First-principles data

With r²SCAN, we obtain for an In atom (bonded to 5 O; 3.93 Å from the defect) at an O vacancy (charge +2; the missing O was bonded to 1 In, 1 Ga and 1 Zn; nearest metals Ga at 1.7 Å, Zn at 2.4 Å, In at 2.9 Å, Zn at 3.1 Å and In at 3.6 Å) in a-InGaZnO4 cooled at a rate of 270 × 10¹² K/s (remark: such values missed their lab check, which had only other elements; a learned potential made the glass; the structure isn't a minimum in HSE06) a quadrupole coupling C_Q of ¹¹⁵In of -207 MHz and a field-gradient asymmetry η of 0.57.